With GGA-PBEsol, we obtain for WCr2MnO8 (space group Cmmm) (remark: not the ground state) an atomic volume of 9.9 A^3/atom.

Calculations on Bi3Hf2Sb3 (space group Cm) with LDA yield an atomic volume of 25.3 A^3/atom.